Calculated properties

Crystal; Case; Method; Remark; EB(C 1s) (adsorbate-free surface E_vac = 0, calibrated to one experimental line) [eV]
amorphous SiO2 terminated with 2.1 OSiMe3 and 2.1 OH per nm²; "C atom (in C6H10; bonded to 2 C, and to C of the surface) of reacted 3-hexyne (turned into C7H13 (with CH3 from the slab, on Si)), areal coverage of 0.69 per square nanometer"; HSE06 ΔSCF on r²SCAN+rVV10 geometries; "its lab check passed, but had no case like this; one small patch, and a learned potential made the glass; the surface is metastable, as it has a lower form; other products may be lower"; 289.29
surface-hydroxylated m-HfO2(-111) (2.3 OH_t and 2.3 OH_br per nm²); "C atom (in C8H10O2Ru; bonded to 3 C and Ru; one of 2 alike) of the adsorbed product of the step Ru(dmbd)(CO)3 → Ru(dmbd)(CO)2* + CO (dmbd = 2,3-dimethylbutadiene), areal coverage of 0.76 per square nanometer"; PBEsol ΔSCF on r²SCAN+rVV10 geometries; "its lab check passed, but had no case like this; the product may have lower forms"; 290.02